Computed values

When InGaZnO4 (R3m) with Pb on 25% of the Zn sites (3.1×10²¹ cm⁻³) (crystal with Ga and Zn in separate layers, periodic array of neutral dopants, at the undoped r2SCAN lattice, site symmetry m, no spin-orbit coupling) is calculated with TASK on r2SCAN geometries (remark: not checked against measurements; the host is distorted throughout the cell), the mean energy of the Pb p level in the conduction band above the valence band edge is 6.52 eV, the bottom of the Pb p level in the conduction band (above the valence band edge) is 6.33 eV, the top of the Pb p-like level in the CB relative to the VBM is 6.71 eV, the occupation of the Pb p level in the conduction band is 0.0 % and the share on Pb of the Pb p level in the conduction band is 36 %.
When ZnO (P63mc) with Pb on 6.25% of the Zn sites (2.6×10²¹ cm⁻³) (periodic array of neutral dopants, at the undoped r2SCAN lattice, no spin-orbit coupling) is calculated with LAK on r2SCAN geometries (remark: not checked against measurements), the mean energy of the Pb p level in the conduction band above the valence band edge is 4.82 eV, the bottom of the Pb p level in the conduction band (above the valence band edge) is 4.64 eV, the top of the Pb p-like level in the CB relative to the VBM is 5.09 eV, the occupation of the Pb p level in the conduction band is 0.0 % and the share on Pb of the Pb p level in the conduction band is 35 %.